Calculations on TaAg6Sb (P4/mmm) with hybrid DFT (HSE06) (remark: doubtful: it relaxed to a cell whose proportions differ from the given one's by over 8%) yield a formation energy of 0.31 eV per atom.
Calculations on ScMnPt4 (F-43m) with DFT-PBEsol yield a formation energy of -0.52 eV per atom.
With rSCAN, we obtain for ScNbF8 (Amm2) (remark: doubtful: it includes the strain energy of another functional's geometry) a formation energy of -3.57 eV per atom.
Calculations on Nb11Ta (Cmmm) (at 3 GPa) with DFT (r2SCAN) yield a density of states within about 0.4 eV of the Fermi level of 1.353 states/eV per atom.
With vdW-DF-cx, we obtain for PtAu4 (Immm) a density of states within about 0.2 eV of the Fermi level of 0.379 states/eV per atom.
Calculations on Cd4MgHgBe2Te8 (Imm2) ([001]–[010] shear strain: +2.4%) with DFT (r2SCAN) yield a computed smallest direct gap of 1.254 eV.
Calculations on arsenic monosulfide (AsS) (C2/c) (at p = 4.5 GPa) with rev-vdW-DF2 (remark: doubtful) yield an electron effective mass of 0.45 electron masses.
With DFT (r2SCAN), we obtain for Sc2TiPd (P4/mmm) an elastic constant C13 of 73.14 GPa, an elastic constant C33 of 120.8 GPa, an elastic constant C44 of 54.35 GPa, a Poisson's ratio (Hill average) of 0.300, a longitudinal speed of sound in a polycrystal of 5.380 km/s and a transverse speed of sound in a polycrystal of 2.873 km/s.
Calculations on CoPd3 (P4/nmm) with SevenNet-0 (machine-learned potential) yield a formation energy of 0.02 eV per atom.
With hybrid DFT (HSE06), we obtain for 4H hexagonal elemental silver a density of states within about 0.2 eV of the Fermi level of 0.240 states/eV per atom and a mean Fermi velocity of 15.78 10⁵ m/s.
Calculations on Hf3Zr3PtCu (R3) with hybrid DFT (HSE06) yield a volume of 19.9 Å³ per atom.
Calculations on Cd2Ta3O8 (C2/m) (lattice parameters set to Mg2Ta3O8 values) with DFT-PBEsol yield a density of states within about 0.4 eV of the Fermi level of 0.295 states/eV per atom.
With DFT-PBEsol, we obtain for Mg2GaAl2 (P2/m) a lattice constant a of 4.374 Å, a lattice constant b of 3.048 Å, a lattice constant c of 7.283 Å, a density of 3.084 g/cm³, a mean distance to the nearest neighbour of 2.775 Å and a β of the conventional cell of 107.1 °.
Calculations on In5AlAs4Sb2 (Pmm2) with hybrid DFT (HSE06) yield a computed smallest direct gap of 0.453 eV.
Calculations on IrAl2 (Fm-3m) with DFT-PBEsol yield an elastic constant C44 of 45.52 GPa, a Poisson's ratio (Hill average) of 0.370, a longitudinal speed of sound in a polycrystal of 5.016 km/s, a transverse speed of sound in a polycrystal of 2.277 km/s and an elastic Debye temperature of 299.4 K.
With DFT-PBEsol, we obtain for FeZn6 (Fm-3m) (ε_biax = +2% in the (111) plane) a density of states within about 0.2 eV of the Fermi level of 0.294 states/eV per atom, a spin polarisation near the Fermi level of 33.53 %, a magnetocrystalline anisotropy (positive for an easy axis) of 0.002 meV/atom, a magnetocrystalline anisotropy per volume (positive for an easy axis) of 0.025 MJ/m³, an orbital moment of the most magnetic element of 0.034 μB and an energy relative to the unstrained cell of 6.917 meV/atom.
Calculations on magnesium cyanamide (MgCN2) (R-3m) with TM yield a volume of 10.7 Å³ per atom.
Calculations on Nb2Mo2CN2 (Imm2) with DFT (r2SCAN) yield a formation energy of -0.61 eV per atom.
With DFT (LDA), we obtain for TaAu (Cmme) (remark: without LO-TO splitting) a highest zone-center phonon of 195 cm⁻¹.
With BEEF-vdW, we obtain for Ti3STe5 (P3m1) (ε_biax = +1% in the (0001) plane) a density of states within about 0.2 eV of the Fermi level of 0.503 states/eV per atom.
With MACE-MPA-0 (machine-learned potential), we obtain for Al4SbAs3 (Amm2) a volume of 24.7 Å³ per atom.
Calculations on Hf2ZrSnS8 (P2/m) with DFT (LDA) yield a computed smallest direct gap of 0.463 eV.
Calculations on Sc4BiSe3 (I4/mmm) with hybrid DFT (HSE06) yield a formation energy of -1.47 eV per atom.
With DFT (r2SCAN), we obtain for Sr2Ca2AsBiO (I4mm) (+3% biaxial strain in the (110) plane) a median energy of the optical transitions of 3.945 eV, an energy relative to the unstrained cell of 15.37 meV/atom and a mean in-plane stress, positive in tension of 2.954 GPa.